First-principles data

LDA predicts that rhombohedral Bi (R-3m, rhombohedral) (-0.5% biaxial strain in the (0001) plane) has a DOS within ~0.2 eV of EF of 0.084 states/eV per atom, a strain energy of 0.454 meV atom⁻¹ and a mean in-plane normal stress in the tension-positive convention of -0.404 GPa.
HSE06@PBE predicts that rhombohedral SnCdS₂ (R-3m, rhombohedral) (on the lattice of PbCdS2) has a calculated direct band gap of 1.206 eV.
GGA-PBEsol predicts that orthorhombic Rh₂Co₃Cu₃Al₈ (Pmm2, orthorhombic) (+1.12% shear strain between [100] and [010]) has a mean NN distance of 2.483 Å, a minimum distance from Co to its nearest neighbors of 2.441 Å and a distance from Co to its farthest first-shell neighbor of 2.492 Å.
LDA predicts that tetragonal YScGaN₃ (I4mm, tetragonal) (remark: doubtful) has a hole effective mass (harmonic mean over directions) of 0.388 m₀.
PET-OMat-S (machine-learned potential) predicts that rhombohedral Al₂SbCl (R-3m, rhombohedral) has a heat of formation of -0.15 eV per atom.
HSE06@PBE predicts that hexagonal Tl₃Br₂I (P-6m2, hexagonal) (-0.5% uniaxial strain along [0001]) has a calculated Eg of 2.15 eV.
GGA-PBE gives monoclinic Cu₂Ni₃Sn₂ (Cm, monoclinic) (+2.4% biaxial strain in the (100) plane) a volume per atom of 15.5 A^3/atom.
GGA-PBEsol gives Heusler Co₂FeSn a heat of formation of -0.01 eV per atom.
GGA-PBEsol predicts that monoclinic Ga₃Al₂BN₆ (Cm, monoclinic) (at 4 GPa) has a calculated direct band gap of 3.089 eV.
GGA-PBE gives tetragonal BaCaV₂O₆ (P4/mmm, tetragonal) (spins alternating (001) planes) an a-axis lattice constant of 3.889 Å, a c lattice constant of 7.760 Å, a crystal density of 5.308 g cm⁻³ and a mean NN distance of 2.079 Å.
PW91 gives rhombohedral Hg₂PCl (R3m, rhombohedral) a calculated Eg of 0.00 eV.
GGA-PBE gives a 2D form of InSe (+2.4% uniaxial strain in its plane, at right angles to a shortest lattice vector) an ionization potential (IP) of 5.89 eV.
GGA-PBE predicts that monoclinic PtIr₃GeSi₃ (Pm, monoclinic) (+0.8% uniaxial strain along [010]) has a DOS within ~0.2 eV of EF of 0.275 states/eV per atom.
GGA-PBE predicts that orthorhombic Si₂GeO₆ (C222, orthorhombic) (+1.6% uniaxial strain along [100]) has a volume per atom of 15.0 A^3/atom.
GGA-PBE predicts that monoclinic HfSe₂ (P2₁/c, monoclinic) (-1% biaxial strain in the (100) plane) has an a-axis lattice constant of 6.466 Å, a unit-cell parameter b of 6.627 Å, a c lattice constant of 6.629 Å, a crystal density of 7.966 g cm⁻³, a mean NN distance of 2.656 Å and a minimum distance from Hf to its nearest neighbors of 2.607 Å. In the lab, unstrained HfSe2 (P-3m1) shows a density of 7.46 g/cm³.
LDA predicts that hexagonal CdIn₂GeO₆ (P-6m2, hexagonal) has a crystal density of 6.686 g cm⁻³, a mean NN distance of 1.978 Å, an a-axis lattice constant of 3.462 Å, a c lattice constant of 12.22 Å and a mean distance between the cadmium site and the 5 closest atoms of 2.164 Å.